r2SCAN gives a (1 1 0) slab of AcSCl (space group F-43m) (slab thickness = 7.4 Å) a computed smallest direct gap of 3.577 eV.

HSEsol gives a neutral Ta vacancy (site 3 of 7) in Ta13Nb3 (space group Amm2) (32-atom cell) (remark: doubtful) a density of states within about 0.4 eV of the Fermi level of 0.961 states/eV per atom.

HSE06 predicts that a (0 1 0) slab of GdRu$_2$B$_2$ (space group Fddd) (slab thickness = 6.7 Å) (remark: doubtful: the run may have ended in a false, metastable or unconverged electronic or spin state) has a work function of 4.1 eV.

PBEsol gives a neutral Al vacancy (VAl) in ordered TiPdAuIn$_{0.5}$Al$_{0.5}$ (space group P-4m2) (periodic cell with 32 atoms) (remark: doubtful: the average over energy may be far from the value at the Fermi level itself, and can even change the other way) a density of states within about 0.4 eV of the Fermi level of 0.642 states/eV per atom.

r2SCAN+rVV10 predicts that Y substituting for Sc in ScIn3S6 (space group P21/m) (1 in 4) has a substitution energy of -1.0 eV.

N12-SX gives a free-standing 2D crystal of ordered Ga$_{0.5}$Al$_{0.5}$Se$_{0.5}$S$_{0.5}$ (space group P3m1) (N = 2 layers) a computed band gap of 2.3 eV.

r2SCAN predicts that HfTaSeTeS2 (space group Pm) (remark: doubtful: it includes the strain energy of another functional's geometry) has an energy of mixing from HfTaSeTe3 and HfTaSeS3 in the Pm structure of 20.71 meV/atom.

PBEsol predicts that Bi$_3$AsTe$_3$ (space group P2$_1$/m) has a shortest distance between two atoms of 2.894 Å.

r2SCAN+rVV10 gives YbPtSb (space group F-43m) a density of states within about 0.4 eV of the Fermi level of 5.392 states/eV per atom.

PBEsol gives Ti$_2$TaZn$_6$ (space group P6/mmm) an elastic constant C33 of 213.6 GPa, an elastic constant C44 of 87.57 GPa, a Poisson's ratio (Hill average) of 0.235, a longitudinal speed of sound in a polycrystal of 5.434 km/s, a transverse speed of sound in a polycrystal of 3.198 km/s and an elastic Debye temperature of 430.9 K.

EAM (force field) predicts that Ni$_2$Cu$_2$Al$_3$ (space group R3m) (remark: doubtful: it relaxed to a cell whose proportions differ from the given one's by over 8%) has a volume of 14 Å³ per atom.

HSE06 gives a neutral La-on-Au antisite (LaAu) in CaLaAuCu (space group F-43m) (periodic cell with 32 atoms) a density of states within about 0.4 eV of the Fermi level of 0.609 states/eV per atom.

PBEsol predicts that Pb4CdTe5 (space group C2/m) (remark: doubtful: it relaxed to a cell whose proportions differ from the given one's by over 8%) has a lowest optical phonon at the zone centre (negative if imaginary) of 32.66 cm⁻¹.

HSE06 gives a neutral N vacancy in Ti2GeN (space group R-3m) (28-atom cell) a density of states within about 0.4 eV of the Fermi level of 0.476 states/eV per atom.

HSE12s gives a (1 0 0) slab of ordered MgSe$_{0.8}$Te$_{0.2}$ (space group I-4m2) (slab thickness = 8.6 Å) an ionization potential of 6.1 eV.

r2SCAN predicts that ordered CuI$_{0.25}$Cl$_{0.75}$ (space group P-43m) has a volume of 21 Å³ per atom.

SevenNet-l3i5 (machine-learned potential) gives a free-standing 2D crystal of CoAlCl$_6$ (space group C2) (1 monolayer) (remark: doubtful: it includes the strain energy of another functional's geometry) a formation energy of -1.0 eV per atom.

PBEsol gives a germanium dopant on an aluminum site (Ge_Al) (next to 8 Al and 4 W) in AgAl8Ti2W (space group P4mm) (1 in 16) (remark: doubtful: two programs disagree under PBEsol) a net spin moment of the cell of 0.060 μB.

HSE06 gives the (110) surface of Mg2Sc2Cu (space group I4/mmm) (4.6 Å film) (remark: doubtful: it includes the strain energy of another functional's geometry) a surface energy of 1.1 J/m².

r2SCAN gives a (1 1 0) slab of Sc$_5$RuAu$_4$ (space group P4/mmm) (slab thickness = 9.3 Å) a mean distance to the nearest neighbour of 2.782 Å, a distance between the film's outermost nuclei of 7.400 Å and a shortest distance between two atoms of 2.606 Å.

r2SCAN predicts that Re substituting for Si in stishovite (SiO2) (space group P42/mnm) (1 in 16) (remark: doubtful) has a largest spin moment on one atom of 0.533 μB.

HSE06 predicts that In2CuGa (space group P4/mmm) has a computed band gap of 0.0 eV.

PBEsol gives Al replacing Ge (AlGe) (site 5 of 7) in Ge$_7$C$_5$ (space group Cm) (substitution level 1/21) a substitution energy of -0.7 eV.

PBEsol predicts that PuO$_2$ (space group Fm-3m) (remark: doubtful) has a density of states within about 0.4 eV of the Fermi level of 1.139 states/eV per atom and a spin polarisation near the Fermi level of 100 %.